Task: estimate the HISS result for substitutional zinc (Zn_Hf) near the interface in an amorphous HfO$_{2}$-on-InGa$_{3}$Zn$_{2}$O$_{8}$ stack, both layers amorphous (5-coordinated site (all O) in amorphous HfO$_{2}$, 1.0 Å away from interface 1) (remark: one site in one model; a metastable level in HSE06; not converged with the cell's size; the same calculation in HSE06 missed its lab check).
Answer: transition level above valence band of amorphous InGa3Zn2O8 (-1/-2) 1.87 eV

Task: estimate the TASK result for substitutional tin (Sn_Ga) near the interface in an amorphous Al$_{2}$O$_{3}$-on-InGa$_{3}$Zn$_{2}$O$_{8}$ stack, both layers amorphous (4-coordinated site (all O) in amorphous InGa$_{3}$Zn$_{2}$O$_{8}$, 0.7 Å away from interface 1) (remark: one site in one model; a metastable level in HSE06; the glass itself may hold the carrier; the same calculation in HSE06 missed its lab check).
Answer: transition level above valence band of amorphous InGa3Zn2O8 (+1/0) 2.57 eV